Computed values

| formula | symmetry | system | theory | remark | highest-frequency Γ mode without LO–TO splitting [cm⁻¹] |
|---|---|---|---|---|---|
| P₂STe₂ | #166 | - | rVV10 | without LO-TO splitting | 315 |
| IrLu₂Ni₃ | #166 | - | SevenNet-0 (machine-learned potential) | without LO-TO splitting | 242 |
| BaRh₂Sb₂ | #139 | - | PET-OMat-S (machine-learned potential) | without LO-TO splitting | 208 |
| FeMn₄ | #87 | on the lattice of FeNi4 | PBEsol | without LO-TO splitting | 248 |
| Cd₃MgS₃Se | #156 | at 1 GPa | r2SCAN | without LO-TO splitting | 328 |
| ordered Mg₀.₂₅Cd₀.₇₅O | #215 | -0.75% uniaxial strain along [110] | PBEsol | without LO-TO splitting | 491 |
| InGaAlAs3 | P3m1 | - | GFN1-xTB (tight binding) | without LO-TO splitting | 326 |
| AlTaTi | #129 | - | PBEsol | without LO-TO splitting | 302 |
| montroydite (HgO) | #62 | - | rev-vdW-DF2 | without LO-TO splitting | 550 |
| O₃Sr₂Zn | #62 | - | PBEsol | without LO-TO splitting | 519 |
| BiSbSe3 | R3m | at 3 GPa | r2SCAN+D3(BJ) | without LO-TO splitting | 207 |
| Cu₂SrTe₂ | #139 | -2.4% uniaxial strain along [100] | BLYP | without LO-TO splitting | 125 |